Simulation summary

Calculations on the band of the Si-O stretch of OH bonded to Si (mixed with the bend of OH bonded to Si; motion of the slab's own bonds; 8 modes per cell) at the reacting site before the step In-O-H* + HfCl4 → In-O-HfCl3* + HCl (earlier: InMe3 binds at O-H and loses Me as CH4, then H2O replaces the grafted group's Me with OH, releasing CH4 (twice)) on hydroxylated α-cristobalite SiO2(101) (single silanols, 4.9 OH/nm²) (1.6 nm² cell) with rev-vdW-DF2 yield a mean length of the stretching bonds of 1.636 Å.